First-principles data

- pristine surface of amorphous InGaZnO₄, O atom (in C6H15O3Si; bonded to C and Si, and to Zn of the surface) of reacted Si(OEt)4 (split into C6H15O3Si (on O and Zn) and C2H5O (on Zn)), adsorbate coverage of 0.86 per nm²: HSE06 ΔSCF on r2SCAN+rVV10 geometries (remark: not checked against measurements; one small patch, and a learned potential made the glass; other products may be lower) O 1s BE shift from O bonded to C and Si in TEOS vapor 1.05 eV
- Al2O3/SiO2 on Si(001), O atom (bonded to 1 Si at 1.65 Å and 2 Al at 1.84 to 1.94 Å; 0.7 Å into the amorphous SiO2 from the SiO2/Al2O3 interface nearest the channel's upper face) in a stack: PBEsol ΔSCF on HSE06 geometries (remark: atoms' shifts narrowly missed their lab check; one small model of the interface) O 1s binding energy minus its mean inside the amorphous SiO₂ on the top side of the channel 0.80 eV, initial-state contribution to the O 1s core-level shift relative to the mean line position inside the amorphous SiO₂ on the upper face of the channel 0.99 eV, screening contribution to the O 1s binding-energy shift, referenced to the average inside the amorphous SiO₂ on top of the channel -0.19 eV
- silicon (100) surface (2×1) whose dimers each carry one hydrogen atom and one OH group, with all the groups on the same side of the row, O atom (in C3H6O2; bonded to H and C) of reacted EtCOOH (inserted into a surface Si-Si bond), adsorbate coverage of 0.85 per nm²: PBEsol ΔSCF on r2SCAN+rVV10 geometries (remark: not checked against measurements; other products may be lower) core-level O 1s binding-energy shift (relative to O bonded to H and C in gaseous EtCOOH) -2.84 eV
- amorphous In₃GaZn₂O₈ capped with amorphous Al₂O₃, O atom (bonded to 1 H at 0.98 Å, 1 Al at 2.01 Å and 1 In at 2.12 Å; bonded to the added H; 0.7 Å into the amorphous In3GaZn2O8 from the interface) at an O vacancy with added 2 H (charge +2; 2.0 Å into the amorphous In3GaZn2O8 from the interface) in a stack: PBEsol ΔSCF on HSE06 geometries (remark: atoms' shifts narrowly missed their lab check; one small model of the interface; includes a wider rearrangement of the stack; the passivant doesn't stay bonded at the defect) O 1s chemical shift from the average binding energy in the bulk-like region of the amorphous In₃GaZn₂O₈ in the absence of the defect 1.34 eV, O 1s ΔBE (initial-state part, ref. mean BE inside a-In₃GaZn₂O₈ without the defect) 0.59 eV, final-state contribution to the O 1s core-level shift relative to the mean line inside defect-free amorphous In₃GaZn₂O₈ 0.75 eV
- alpha-quartz silica in P3₂21, #154, B_{Si}–Va_{O} center, charge +1, atom: O with 1 B at 1.35 Å and 1 Si at 1.60 Å, 1.4 Å from the defect: r2SCAN ΔSCF (remark: such values missed their lab check; an unsure alignment) O 1s core-level shift relative to the perfect crystal 0.69 eV, O 1s BE shift due to initial-state effects, relative to the perfect lattice 0.59 eV
- Ir(111)-(2×2) with 0.25 ML of O in fcc sites, O atom (bonded to 2 O) of intact adsorbed O3, adsorbate coverage of 0.98 per nm²: RPBE ΔSCF on r2SCAN+rVV10 geometries (remark: not checked against measurements; at best metastable, as a reacted form is lower) core-level O 1s binding-energy shift (relative to O bonded to 2 O in gaseous O3, after adding the adsorbate-free surface's work function) -8.91 eV
- amorphous In-Ga-Zn oxide (In:Ga:Zn = 2:2:1), O atom (neighbours Zn at 2.04 Å (which has 4 O), In at 2.06 Å (5 O), In at 2.25 Å (5 O), Zn at 2.27 Å (4 O); 2.63 Å from the defect) at interstitial H (charge -1; as H on metal; nearest metals Ga at 1.7 Å, Zn at 1.7 Å, In at 3.0 Å, Ga at 3.0 Å and In at 3.2 Å): LAK ΔSCF on r2SCAN geometries (remark: not checked against measurements; a learned potential made the glass; usually not the lowest form at this charge; includes a lasting rearrangement of the glass; without the cell's charged background, about 0.2 eV higher per unit of positive charge) ΔBE(O 1s) relative to the O mean in the defect-free film -0.31 eV
- HfO2/SiO2 on Si(110), O atom (bonded to 1 Si at 1.62 Å and 1 Hf at 2.03 Å with an angle of 124°; 2.9 Å from the defect's centre; 0.8 Å into the amorphous HfO2 from the SiO2/HfO2 interface nearest the channel's upper face) at an O vacancy (charge 0; 1.6 Å into the amorphous SiO2 from the SiO2/HfO2 interface nearest the channel's upper face) in a stack: r2SCAN ΔSCF on HSE06 geometries (remark: atoms' shifts narrowly missed their lab check; one small model of the interface; includes this model's interface dipole) ΔBE of O 1s (reference: mean line inside the a-SiO₂ on top of the channel, defect absent) -1.14 eV
- amorphous SiO₂ capped with amorphous Al₂O₃, O atom (bonded to 1 Si at 1.77 Å and 2 Al at 1.89 to 1.92 Å; 1.7 Å from the defect's centre; 0.4 Å into the amorphous SiO2 from the interface) at an O vacancy (charge +2; 1.2 Å into the amorphous Al2O3 from the interface) in a stack: HSE06 ΔSCF (remark: atoms' shifts narrowly missed their lab check; one small model of the interface; includes a wider rearrangement of the stack) EB(O 1s, with defect) − EB(O 1s, same atom without defect) 3.78 eV
- a-InGaZnO (In:Ga:Zn = 2:3:1), O atom (neighbours Ga at 1.84 Å (which has 4 O), Ga at 1.86 Å (5 O), Zn at 1.92 Å (5 O)), no defects, quench #2: HSE06 ΔSCF on r2SCAN geometries (remark: not checked against measurements; a learned potential made the glass) ΔBE(O 1s) relative to the O mean in the defect-free film -0.12 eV
- bare Cu(111), O atom (in C5CrO5; bonded to C; one of 5 alike) of reacted Cr(CO)6 (split into C5CrO5 (on Cu) and CO (on Cu)), coverage 1.14 per nm²: PBEsol ΔSCF on r2SCAN+rVV10 geometries (remark: not checked against measurements; other products may be lower) O 1s core-electron binding energy shift (ΔCEBE) relative to O bound to C in an isolated Cr(CO)₆ molecule once the adsorbate-free substrate's work function is added -2.79 eV
- a-InGaZnO (In:Ga:Zn = 5:1:6), O atom (neighbours In at 2.09 Å (which has 4 O), In at 2.15 Å (5 O), In at 2.21 Å (5 O), In at 2.44 Å (6 O); 1.77 Å from the defect) at an O vacancy (charge +2; the missing O was bonded to 4 In; nearest metals In at 1.7 Å, In at 2.1 Å, In at 2.3 Å, In at 2.5 Å and Zn at 3.2 Å): HSE06 ΔSCF on r2SCAN geometries (remark: not checked against measurements; a learned potential made the glass; includes a lasting rearrangement of the glass; without the cell's charged background, about 0.2 eV higher per unit of positive charge) ΔBE(O 1s) relative to the O mean in the defect-free film 0.46 eV